AlNi2Si (Fm-3m, cubic); PBEsol; B_0 197 GPa
AlTaHf2C4 (Pmmm, orthorhombic); PET-OMAD-S (machine-learned potential); B_0 240 GPa
SnSrSeO6 (P312, trigonal); PBEsol; B_0 101 GPa
InZnNb4Hf4 (Cmmm, orthorhombic); HSE06; B_0 128 GPa
cadmium diarsenide (I4122, tetragonal); PET-OMAD-S (machine-learned potential); B_0 41 GPa
PtV2C (R3m, rhombohedral); HSE06; B_0 275 GPa
NiZr4Si (I422, tetragonal); PBEsol; B_0 123 GPa
MgRb2O2 (Ibam, orthorhombic); HSE06; B_0 39 GPa